Computed values

formula & symmetry & functional & elastic constant C$_{44}$ [GPa] & isotropic Poisson ratio (VRH) & polycrystalline longitudinal sound velocity [km/s] & isotropic aggregate V$_S$ [km/s] & Debye temperature from elastic wave velocities [K] \\
\hline
LaRh2Zn2B & P4/mmm & MACE-MPA-0 (machine-learned potential) & 49.47 & 0.280 & 4.934 & 2.727 & 352.9 \\